Computed values

Al6As5Sb (R3), neutral As vacancy (site 3 of 3), 48-atom cell | GGA-PBEsol (remark: doubtful: the moment doesn't fit the electron count, so bands are partly filled on this k-mesh) | net spin moment of the cell: 0.749 μB | largest spin moment on one atom: 0.034 μB
AlGaAg2O4 (I-4, tetragonal), neutral vacancy on the silver sublattice (site 2 of 2), cell size N_atoms = 32 | BEEF-vdW | net spin moment of the cell: 0.997 μB | largest spin moment on one atom: 0.081 μB
KSO4 (P-1, triclinic), neutral vacancy on the potassium sublattice, cell size N_atoms = 24 | r²SCAN+D3(BJ) | net spin moment of the cell: 1 μB | largest spin moment on one atom: 0.354 μB
Li4NpO5 (I4/m), neutral Li interstitial, 30-atom cell | PBEsol+U | net spin moment of the cell: 4 μB | largest spin moment on one atom: 1.712 μB
VMgO3 (Cmcm, orthorhombic), bismuth substituting for vanadium, on 1 of 8 sublattice sites | r²SCAN+rVV10 | net spin moment of the cell: 6 μB | largest spin moment on one atom: 0.808 μB
AlLiSi2O6 (C222, orthorhombic), neutral interstitial aluminum, cell size N_atoms = 40 | GAM | net spin moment of the cell: 1 μB | largest spin moment on one atom: 0.106 μB
Gd2Ge2O7 (C2/m), S substituting for O (site 3 of 3), 1 in 21 | GGA-PBEsol | net spin moment of the cell: 42 μB | largest spin moment on one atom: 6.862 μB
ScCs2Cl5 (P4/mmm, tetragonal), magnesium substituting for scandium, on 1 of 4 sublattice sites | r2SCAN meta-GGA (remark: doubtful: the moment doesn't fit the electron count, so bands are partly filled on this k-mesh) | net spin moment of the cell: 0.893 μB | largest spin moment on one atom: 0.150 μB
MoWV2Te8 (Pmm2, orthorhombic), selenium substituting for tellurium (next to 2 Mo and 1 V), on 1 of 16 sublattice sites | HSE06 hybrid DFT (remark: doubtful: the k-mesh, or the interpolation on it, may be too coarse) | net spin moment of the cell: 3.744 μB | largest spin moment on one atom: 1.766 μB
CoK2CsO2 (I4/mmm, tetragonal), neutral interstitial cesium, cell size N_atoms = 30 | r²SCAN+rVV10 | net spin moment of the cell: 9.018 μB | largest spin moment on one atom: 1.782 μB
LiNbO3-type zinc metatitanate, chromium substituting for zinc, on 1 of 8 sublattice sites | GGA-PBEsol (remark: doubtful: the cell isn't fully relaxed) | net spin moment of the cell: 2.001 μB | largest spin moment on one atom: 2.265 μB
In2ScYN4 (P2/m, monoclinic), titanium substituting for scandium, on 1 of 4 sublattice sites | r2SCAN meta-GGA (remark: doubtful) | net spin moment of the cell: 1 μB | largest spin moment on one atom: 0.738 μB